Calculated properties

DLPNO-CCSD(T)/CBS//B3LYP-D4 plus ωB97M-V/SMD solvation run on Si cluster model SiH(SiH3)2-H undergoing Si-H oxidation by H2O2 in water, 4 further explicit waters, etchant at 1 mol/L, multistep oxidation (remark: this method missed its lab check; in ωB97M-V/SMD it lies below a neighboring minimum, so is no barrier from that side) finished: Gibbs energy of the first transition state relative to the separated reactants (Si-O forms and 2 H transfers, 25 °C) = 111.3 kJ/mol
PBEsol ΔSCF on r2SCAN+rVV10 geometries run on pristine β-Si3N4(0001), Cl atom (bonded to Si of the surface) of the adsorbed product of the step SiCl3* → SiCl2* + Cl* (earlier: Si2Cl6 dissociates at its bond to SiCl3; SiCl3 = trichlorosilyl), coverage 0.67 per nm² (remark: not checked against measurements; the surface is metastable, as it has a lower form; the product may have lower forms) finished: core-level Cl 2p3/2 binding-energy shift (relative to Cl bonded to Si in gaseous Si2Cl6) = -2.01 eV
RPBE on r2SCAN geometries run on cubic NiSi2 (Fm-3m, cubic), Mo impurity, rich limits set by the pure elements or spontaneous vacancies, ignoring other compounds (remark: not checked against measurements; this route is in doubt) finished: equilibrium activation energy of diffusion as an interstitial, from its most stable site (Ni-rich) = 4.95 eV, equilibrium activation energy of diffusion as an interstitial, from its most stable site (Si-rich) = 4.95 eV
HSE06 hybrid DFT run on InAl3P4 (P-43m), Ru on In's site, an ordered alloy finished: zero phonon line (electron capture at charge +1) = 1.33 eV, relaxation energy (electron capture at charge +1) = 0.24 eV, mean phonon energy (electron capture at charge +1) = 37 meV, lower bound on the Huang Rhys factor (electron capture at charge +1) = 6.4, classical barrier to nonradiative capture (electron capture at charge +1) = 1.24 eV, emission peak if radiative (electron capture at charge +1) = 1.09 eV